| Crystal | Space group | System | Method | Remark | Result |
|---|---|---|---|---|---|
| α-Al2O3 | R-3c | Be on Al's site, charge +1, spin 1, about C1 symmetry | DD-PBE0 on HSE06 geometries | - | total spin population on the Al atoms -0.04 electrons; total spin population on the Be atoms 0.00 electrons; total spin population on the O atoms 2.04 electrons |
| reaction AlH(CH3)2* → AlH(CH3)* + CH3* on the Al/Rh termination of RhAl(110) precovered by CH3 at 7.9 per nm² | - | 1.01 nm² cell | r2SCAN+rVV10//rev-vdW-DF2 | the same calculation in rev-vdW-DF2 missed its lab check on clean surfaces' barriers; the surface itself rearranges; the layer rearranges into a higher form than its reference, and a lower one may exist; it binds differently on the clean surface; the clean surface's value is doubtful | transition-state energy relative to that on the clean surface, both referenced to the gas phase 2.93 eV |
| clean rhodium (111) surface | - | ordered monolayer of the alcohol C8H18O (R-OH → RO* + ½ H2, R = octyl), 4.02 molecules per nm², 1 per cell | rev-vdW-DF2 | not checked against measurements | average reaction energy per adsorbate (uncoated surface and gas as reference, negative = favourable) -0.95 eV; area-normalized reaction energy with respect to the uncoated substrate and the vapor (negative values favorable) -3.8 eV/nm²; work function of the bare surface 5.46 eV |
| Si40C44H60 model of a-SiC:H at 42 at% H | - | reaction Si-H + CH3OH → Si-OCH3 + H2 of one molecule with one Si-H bond, at one 1.5 Å bond picked for a low transition state and for a low product, with the attacked Si bonded to 1 H and 3 C, and the leaving H to 1 Si, before the molecule comes | r2SCAN+rVV10 | the glass is a bond-switching model | net charge on the attacked Si by Bader partitioning 2.70 e; Bader effective charge of the departing H atom -0.67 e |